| formula | space group | case | method | result |
|---|---|---|---|---|
| Ti4NiPt intermetallic | P4/mmm | - | HSE12s | theoretical E_gap 0.00 eV |
| Heusler ScPd2In | Fm-3m | Pt substituting for Pd, 1 in 16 | PET-OMat-S (machine-learned potential) | substitution energy -0.28 eV |
| PtPS | P213 | - | PBEsol | lattice parameter a 5.793 angstrom; density ρ 8.820 g/cm3; average nearest-neighbor distance ⟨d_NN⟩ 2.227 angstrom; minimum distance between any two atoms 2.153 angstrom |
| Ge2C | I41/amd | - | r²SCAN | D(E) averaged from about 0.4 eV below to about 0.4 eV above E_F 0.118 states/eV per atom |
| LaFeSi2 | Cmcm | (100) surface, 8.2 Å film | HSE06 | magnetic moment per atom 0.72 μB/atom |
| SnSi7Ge8 | Pmm2 | neutral V_{Si} (site 3 of 5), cell size N_atoms = 32 | HSE06 | theoretical highest occupied to lowest unoccupied eigenvalue gap 0.000 eV |
| neodymium oxysulfide (Nd2O2S) | P-3m1 | (11-20) face, 3.9 Å thin film | r²SCAN | electron affinity χ 2.65 eV |
| barium metatantalate (BaTa2O6) | P-31m | Ru_{Ta}, 25% Ru doping | HSE06 | lattice parameter a 5.308 angstrom; c 5.710 angstrom; ⟨d_NN⟩ (dopant site, 6-fold coordination) 1.951 angstrom; relative change in volume per atom -1.146 % |